First-principles data

crystal & symmetry & system & method & remark & result \\
\hline
CoNi2InSb & P3m1 & - & DFT-PBEsol & - & electronic density of states near the Fermi level (within about 0.2 eV) 0.774 states/eV per atom; Voigt–Reuss–Hill shear modulus 56.27 GPa; VRH-averaged elastic modulus E 149.7 GPa; elastic stiffness coefficient c11 237.7 GPa; elastic stiffness coefficient c12 151.0 GPa; elastic stiffness coefficient c13 75.45 GPa \\
ordered Zr0.5Ti0.5Te2 & P2/m & uniaxially strained by -3% along [001] & HSE06+D3(BJ) & doubtful & electronic density of states near the Fermi level (within about 0.2 eV) 0.242 states/eV per atom \\
C15 LaRu2 & Fd-3m & - & DFT-r2SCAN & - & electronic density of states near the Fermi level (within about 0.2 eV) 1.267 states/eV per atom \\
CoPdGe4 & R-3m & -1% biaxial strain in the (0001) plane & DFT (LDA) & - & electronic density of states near the Fermi level (within about 0.2 eV) 0.381 states/eV per atom \\
RuPd5 & P-62m & +3% uniaxial strain along [11-20], other dimensions held & DFT-r2SCAN & - & electronic density of states near the Fermi level (within about 0.2 eV) 1.917 states/eV per atom; strain energy 11.31 meV per atom; uniaxial tensile stress (negative in compression) 7.661 GPa \\
MnNb2 & I4/mmm & - & DFT-HSE06 & - & electronic density of states near the Fermi level (within about 0.2 eV) 0.363 states/eV per atom; mean Fermi velocity ⟨v_F⟩ 6.978 10⁵ m/s; Voigt–Reuss–Hill shear modulus 101.8 GPa; VRH-averaged elastic modulus E 263.8 GPa; elastic stiffness coefficient c11 378.7 GPa; elastic stiffness coefficient c12 136.4 GPa \\
W2VCN2 & C2 & under an applied pressure of 10 GPa & DFT-PBEsol & - & electronic density of states near the Fermi level (within about 0.2 eV) 0.334 states/eV per atom \\
Ca2Mg3Cu & R-3m & - & HSEsol & - & electronic density of states near the Fermi level (within about 0.2 eV) 0.601 states/eV per atom \\
L12 YAl3 & - & - & TM & - & electronic density of states near the Fermi level (within about 0.2 eV) 0.302 states/eV per atom; mean Fermi velocity ⟨v_F⟩ 8.036 10⁵ m/s \\
PdGa7 & Fm-3m & - & SG4 & - & electronic density of states near the Fermi level (within about 0.2 eV) 0.405 states/eV per atom \\
NiAs-type NbS & - & uniaxially strained by -1% along [1-100] & DFT (LDA) & - & electronic density of states near the Fermi level (within about 0.2 eV) 0.627 states/eV per atom; mean Fermi velocity ⟨v_F⟩ 5.325 10⁵ m/s; strain energy 0.866 meV per atom; uniaxial tensile stress (negative in compression) -1.997 GPa \\
Ni8ReCr & P4/m & - & DFT-r2SCAN & - & electronic density of states near the Fermi level (within about 0.2 eV) 0.996 states/eV per atom \\
LaPt2GaGe & I4mm & - & DFT (LDA) & - & electronic density of states near the Fermi level (within about 0.2 eV) 0.770 states/eV per atom \\
AlPtMoTi & Pmmm & - & optB88-vdW & - & electronic density of states near the Fermi level (within about 0.2 eV) 0.846 states/eV per atom; mean Fermi velocity ⟨v_F⟩ 3.146 10⁵ m/s \\
NiRuTaW & Pmmm & - & HISS & - & electronic density of states near the Fermi level (within about 0.2 eV) 0.528 states/eV per atom; mean Fermi velocity ⟨v_F⟩ 6.109 10⁵ m/s \\
Au4Pd2Ba & I4/mmm & - & r2SCAN-L & - & electronic density of states near the Fermi level (within about 0.2 eV) 0.358 states/eV per atom \\